Calculated properties

orthorhombic Y2LuZn6Al6 [Fmmm, orthorhombic] by PET-OMat-S (machine-learned potential) => mean atomic volume 18 A^3/atom